First-principles data

formula  system  theory  remark  result
α-cristobalite SiO₂(101) surface with 4.9 single silanol groups per nm²  adsorbed product of the step O-SiHCl2* + O3 → O-SiCl2(OOOH)* (earlier: SiHCl3 binds at O-H and loses Cl as HCl), adsorbed at an areal density of 0.61/nm²  r²SCAN on r²SCAN+rVV10 geometries  the product may have lower forms  change in the vacuum energy level from the adsorbate-free to the adsorbate-covered surface 0.21 eV
clean rutile SnO₂ (110) surface  ordered monolayer of the thiol C6H5F9S (R-SH → RS* + H*, R = 1H,1H,2H,2H-perfluorohexyl, H* on a surface anion), Γ = 2.33 molecules nm⁻², 1/cell  r²SCAN+rVV10 on rev-vdW-DF2 geometries  this kind of calculation missed its lab check; sensitive to the slab's thickness; such changes were mostly too negative  WF shift vs. uncoated substrate (flat-band vacuum-level step) -0.14 eV